First-principles data

Task: estimate the TASK result for a Si vacancy near the interface of SiO2 on 4H-SiC(11-20) (2.3 Å into the 4H-SiC from interface 1, at a site bonded to 4 C) (remark: one site in one model; the defect moves or rebonds away from this site; the same calculation in HSE06 missed its lab check).
Answer: transition level above valence band of 4H-SiC (-1/-2) 1.37 eV